{"formula": "NbAu4Ag", "sg": "P4/mmm, no. 123", "case": "Va_Au× (next to 8 Au and 4 Nb), periodic cell with 24 atoms", "xc": "mBEEF", "density of states within about 0.4 eV of the Fermi energy [states/eV per atom]": 0.509}
{"formula": "Zr3Nb2Sn3", "sg": "P63/mcm, no. 193", "xc": "DFT-r2SCAN", "density of states within about 0.4 eV of the Fermi energy [states/eV per atom]": 0.641}
{"formula": "(11-20)-oriented CoNi surface", "sg": "P-6m2, no. 187", "case": "film thickness 4.9 Å", "xc": "PBEsol+DMFT", "maximum long-time d-shell magnetic moment in the paramagnetic phase [μB]": 1.664, "largest instantaneous d-shell magnetic moment [μB]": 1.892}
{"formula": "Y3PdCu2", "sg": "P4/mmm", "xc": "r²SCAN+rVV10", "density of states within about 0.2 eV of the Fermi energy [states/eV per atom]": 0.685}
{"formula": "(100)-oriented BaYBi surface", "sg": "I4/mmm, no. 139", "case": "film thickness 4.9 Å", "xc": "DFT (LDA)", "remark": "doubtful: it includes the strain energy of another functional's geometry", "γ_surf [J/m²]": 0.9}
{"formula": "Zr3RhCo2Ga3", "sg": "P-62m, no. 189", "xc": "PET-OMat-S (machine-learned potential)", "remark": "without LO-TO splitting", "highest optical phonon frequency at Γ [1/cm]": 242}
{"formula": "YScIn2N4", "sg": "C2/m, no. 12", "xc": "optB88-vdW", "calculated largest E_g near the Fermi energy [eV]": 1.117, "calculated electronic gap between occupied and empty levels [eV]": 1.117}
{"formula": "Mg2Cd4SSe5", "sg": "P1, no. 1", "xc": "DFT-HSE06", "remark": "doubtful: it includes the strain energy of another functional's geometry", "ΔH_mix relative to Cd6SSe5 (P31m) and Mg6SSe5 (P31m) [meV/atom]": 2.446}
{"formula": "Lu2SnCl2", "sg": "P-3m1, no. 164", "xc": "HSE06+D3(BJ)", "remark": "doubtful: it includes the strain energy of another functional's geometry", "E_form [eV per atom]": -1.6}
{"formula": "In2GaBAs4", "sg": "Pmm2, no. 25", "case": "As_In×, 32 atoms per supercell, pure elements as reference", "xc": "DFT-r2SCAN", "formation energy E_f [eV]": 1.9}
{"formula": "HfRh2Ag", "sg": "P4/mmm, no. 123", "case": "Va_Ag×, periodic cell with 32 atoms", "xc": "DFT-r2SCAN", "average outward relaxation of the first-neighbor shell around the defect [angstrom]": -0.062, "displacement d_max of the most displaced host atom [angstrom]": 0.112}
{"formula": "(100)-oriented AgIn surface", "sg": "P21/m, no. 11", "case": "film thickness 13.0 Å", "xc": "DFT-PBEsol", "density of states within about 0.2 eV of the Fermi energy [states/eV per atom]": 0.354}